Within DFT (LDA), CuAg2AsO4 [P1, no. 1] (remark: doubtful: it includes the strain energy of another functional's geometry) is found to have an enthalpy of formation of -0.82 eV atom⁻¹.
Within DFT-r2SCAN, NiCo2Fe3Ge3 [Amm2, no. 38] is found to have a density of 8.335 g/cm3, a mean NN distance of 2.380 Å, an a-axis length of 3.482 Å, a unit-cell parameter b of 10.50 Å, a unit-cell edge length c of 6.125 Å and an average distance d_avg from Co to the 4 nearest atoms of 2.317 Å.
Within PET-OMAD-S (machine-learned potential), Zr substituting for Sc in ScNb2Al [P4/mmm] (1 in 8) is found to have a substitution energy E_sub of -0.12 eV.
Within DFT-HSE06, Ag2SrBaTe2F2 [P4mm, no. 99] is found to have a computed widest DOS gap near the Fermi level E_F of 2.290 eV and a computed E_LUMO − E_HOMO of 2.290 eV.
Within HSE06+D3, a free-standing 2D crystal of Sn3S4Se2 [R3, no. 146] (N = 3 layers) is found to have a computed band gap of 1.73 eV.
Co2Al3 [I4/mmm] was studied in PET-OMat-S (machine-learned potential), where its lowest q = 0 optical phonon frequency ν_opt (minus sign if imaginary) equals 168.5 cm^-1.
NbTaHf2O8 [Cmm2, no. 35] was studied in SevenNet-l3i5 (machine-learned potential), where its modulus of rigidity (Hill average) equals 68.83 GPa, its E_Hill equals 186.5 GPa, its VRH Poisson's ratio equals 0.354, its speed of sound (longitudinal, polycrystalline) equals 6.037 km s⁻¹, its transverse elastic wave velocity in the polycrystal equals 2.866 km s⁻¹ and its Debye temperature derived from elastic moduli equals 413.3 K.
Within DFT (LDA), the (110) surface of W2IrPt [P4/mmm] (9.6 Å film) (remark: doubtful: it includes the strain energy of another functional's geometry) is found to have a surface energy of 3.61 J/m².